First-principles data

With r2SCAN, we obtain for UCoGa (P-62m, No. 189) an intraband plasma frequency of 2.55 eV, a Fermi velocity vF (rms) of 2.49 ×10⁵ m/s, a λ × ρ0 of 22.9 ×10⁻¹⁶ Ω m², an ωp,min of 2.13 eV, a max. plasma freq. of 3.22 eV and a ρ × λ (best axis) of 14.8 ×10⁻¹⁶ Ω m². With r2SCAN, we obtain for La6ZnAl3 (P21/m, No. 11) a bulk modulus B of 39 GPa.